We ran transition-state theory on rev-vdW-DF2//r2SCAN+rVV10 (no better than guessing on published processes) on the initial uptake of bis(ethylcyclopentadienyl)ruthenium after the inhibitor 1,2-ethanedithiol (100 Pa; a layer with a one-molecule gap in each cell wherever it stays) on bare Ru(0001) versus methylated amorphous SiO₂ (a model of SiOCH), with 2.8 Si-CH₃ and 1.4 OH per nm² (precursor partial pressure 10 Pa) (remark: this method missed its lab check on sticking probabilities; first steps on ideal surfaces, not a film's selectivity; one patch of a glass that a learned potential made; the limits are for a further step that takes 1 s or no time; the slab may have a lower form; this approach missed its lab check on selectivity; uptake on Ru(0001) may be too high; uptake on SiOCH may be too high) and found that its lower bound on log10 of the ratio of uptake rates, Ru(0001) to SiOCH, at 150 °C is 19.1 and its upper bound of log_10(r_Ru(0001)/r_SiOCH), r = uptake rate, at 150 °C is 22.0.